{"compound": "Sr2Ni2Ru2Si3Ge", "space_group": "C2", "method": "rSCAN", "remark": "doubtful: it includes the strain energy of another functional's geometry", "energy of mixing ΔE_mix (reference states: SrNiRuGe2 and SrNiRuSi2, both in space group I-4m2) [meV per atom]": -1.938}